With OFR2, we obtain for Hf2Zr2N3 [C2/m] a DOS within ~0.2 eV of EF of 0.371 states/eV per atom.

Calculations on a neutral Na monovacancy (V(Na)) (site 2 of 2) in ZnNa2O2 [P21/c] (periodic cell with 40 atoms) with GGA-PBEsol (remark: doubtful: the moment doesn't fit the electron count, so bands are partly filled on this k-mesh) yield a net spin magnetisation per cell of 0.718 μ_B and a largest on-site spin moment of 0.057 μ_B.

With DFT-LDA, we obtain for In substituting for Si (In(Si)) (site 4 of 7) in MoSi7C8 [P3m1] (dopant: In, 14.3%) a DOS within ~0.4 eV of EF of 0.168 states/eV per atom.

With vdW-DF-C09, we obtain for the (11-20) surface of B5SbAs4 [R3m] (3.4 Å film) a calculated direct band gap of 1.519 eV.